Simulation summary

Q: What does OFR2 give for BaPdGe$_{2}$ (No. 166) (remark: doubtful: it includes the strain energy of another functional's geometry)?
A: The E$_{f}$ is -0.65 eV atom⁻¹.

Task: estimate the PBEsol result for CaPb$_{2}$SnS$_{4}$ (No. 10).
Answer: E$_{f}$ -0.93 eV atom⁻¹

Q: What does rMS-RPBEl give for TaMo3Se6Te2 (P-6m2) (remark: doubtful: it includes the strain energy of another functional's geometry)?
A: The E$_{f}$ is -0.48 eV atom⁻¹.

Q: What does BEEF-vdW give for LaCoC$_{2}$ (No. 38) (remark: doubtful: it includes the strain energy of another functional's geometry)?
A: The E$_{f}$ is -0.32 eV atom⁻¹.